First-principles data

compound & case & method & remark & internuclear distance of the carbon-hydrogen bond [angstrom] & d(C–C) [angstrom] & height h above the top non-H atom of the adsorbate-free slab [angstrom] \\
\hline
dried a-SiO$_{2}$ with strained, exposed Si atoms and 1.4 free OH groups per nm² & C atom (in C2H3O2; bonded to 3 H and C) of reacted acetic acid (split into C2H3O2 (on Si) and H (on O)), coverage 0.69 per nm² & r²SCAN+rVV10 & one small patch, and a learned potential made the glass; the surface is metastable, as it has a lower form; other products may be lower & 1.09 & 1.49 & 2.4 \\